DFT (PBE) run on ZrTiV₂Co₄Si₄ [Pm] finished: cell volume per atom = 13.0 A^3/atom
DFT (PBE) run on CdHgSeTe [P3m1] finished: cell volume per atom = 33.4 A^3/atom
DFT (PBEsol) run on (0001) hexagonal trisodium antimonide surface [P6₃/mmc], 19.1 Å film finished: conduction band minimum below the vacuum level = 2.30 eV [expt.: Na3Sb (hexagonal, P63/mmc): electron affinity = 2.5 eV (n-type photocathode)]
DFT (PBEsol) run on (100) RuIr₂Si₆ surface [I4/mmm], 5.9 Å film finished: mean nearest-neighbor separation = 2.402 Å, extent of the slab's atomic coordinates along the surface normal = 3.992 Å, closest atom–atom distance = 2.391 Å
DFT (PBEsol) run on (10-10) wurtzite gallium monoarsenide surface [P6₃mc], 3.5 Å film finished: conduction band minimum below the vacuum level = 3.59 eV [expt.: GaAs (cubic, F-43m): electron affinity = 4.07 eV]
revPBE run on Ge₆As₅P, two-dimensional (2D) nanosheet (remark: doubtful) finished: valence band maximum below the vacuum level = 5.18 eV
DFT (PBEsol) run on InBNAs [P3m1], S_N center, 25% S finished: unit-cell edge length a = 3.503 Å, c-axis length = 5.974 Å, mean separation between the doped site and its nearest neighbour (NN) = 1.934 Å, lattice volume change on a per-atom basis = 7.330 %
DFT (LDA) run on NiAl₅ [C2/m] finished: near-Fermi-level density of states (DOS, window half-width ≈ 0.2 eV) = 0.362 states/eV per atom
PET-OMat-S (machine-learned potential) run on (100) Ga₄AlP₂As₃ surface [I-4m2], 3.9 Å film finished: surface energy σ = 0.51 J m-2
DFT (r2SCAN) run on Ca2SnPBr3 [P4/mmm] finished: ΔE_f = -1.55 eV atom⁻¹
DFT (PBE) run on (010) Ta₂AsP surface [Imm2], 6.8 Å film finished: near-Fermi-level density of states (DOS, window half-width ≈ 0.2 eV) = 0.535 states/eV per atom
DFT (LDA) run on Ag₆InSn [Pmm2], Ge_In center, 1 in 4 finished: near-Fermi-level density of states (DOS, window half-width ≈ 0.4 eV) = 0.307 states/eV per atom